First-principles data

Calculations on an N atom (in a molecule with no bond to the surface; bonded to H, C and Si; accepting an H bond from O) of intact adsorbed SiH2(NHtBu)2 on a-SiO2 (4.1 OH/nm²) (θ = 0.69 nm⁻²) with PBEsol ΔSCF on r2SCAN+rVV10 geometries (remark: not checked against measurements; one small patch, and a learned potential made the glass; the surface is metastable, as it has a lower form) yield a core-level N 1s binding-energy shift (relative to N bonded to H, C and Si in gaseous SiH2(NHtBu)2) of 0.36 eV.
Calculations on a C atom (in C2F3O2; bonded to 3 F and C) of reacted CF3COOH (split into C2F3O2 (on Hf) and H (on O)) on OH-terminated m-HfO2(-111) (terminal OH: 2.3 nm⁻², bridging OH: 2.3 nm⁻²) (θ = 0.76 nm⁻²) with r2SCAN ΔSCF on r2SCAN+rVV10 geometries (remark: not checked against measurements; other products may be lower) yield a core-level C 1s binding-energy shift (relative to C bonded to 3 F and C in gaseous CF3COOH) of -1.43 eV, an initial-state part of the C 1s shift (relative to C bonded to 3 F and C in gaseous CF3COOH) of -0.28 eV and a final-state (screening) part of the C 1s shift (relative to C bonded to 3 F and C in gaseous CF3COOH) of -1.15 eV.